Computed values

orthorhombic Rb₂BeSnTe₄ (Fddd, #70) | r2SCAN+rVV10 | magnetic moment per atom 0.0 μB/atom
Ba2LaNbO6 (P21/c) | DFT-r2SCAN | magnetic moment per atom 0.0 μB/atom
tetragonal Ag₂ZnGeTe₄ (I4̄2m, #121) | r2SCAN+rVV10 | magnetic moment per atom 0.0 μB/atom
trigonal Ga₂AsTe (P3̄m1, #164) | r2SCAN+rVV10 | magnetic moment per atom 0.0 μB/atom
hexagonal KRuO₃ (P6₃/mmc, #194) | DFT-r2SCAN | magnetic moment per atom 0.0 μB/atom
LiAlSn3 (P-4m2) | r2SCAN+rVV10 | magnetic moment per atom 0.0 μB/atom
tetragonal CaTiPd₂Bi₂ (I4̄2d, #122) | DFT-r2SCAN | magnetic moment per atom 0.0 μB/atom
rhombohedral Ca₂BN₂ (R3̄m, #166) | DFT-r2SCAN | magnetic moment per atom 0.0 μB/atom
tetragonal germania (I4₁/amd, #141) | DFT-r2SCAN | magnetic moment per atom 0.0 μB/atom
hexagonal Pa₃Tc₂RuSn₃ (P6̄2m, #189) | DFT-r2SCAN | magnetic moment per atom 0.0 μB/atom
tetragonal Mo₂Tc₅Ge₂ (I4/mmm, #139) | DFT-r2SCAN | magnetic moment per atom 0.0 μB/atom
rhombohedral Cu₂Be₃O₄ (R3̄m, #166) | r2SCAN+U | magnetic moment per atom 0.0 μB/atom